Computed values

formula  system  functional  remark  Pd Bader charge [e]  total Bader charge on the ligands [e]  outward movement of the Pd atom [angstrom]  shortest bond length between the Pd atom and the surface [angstrom]  number of remaining Pd–surface bonds
α-PdCl2(110)  top Pd atom (originally bonded to 4 Cl) carrying 2 C2H5 (the surface has 2 Cl fewer), 1.55 nm² cell  r2SCAN+rVV10  a state may be metastable  0.53  -0.02  -0.03  2.32  2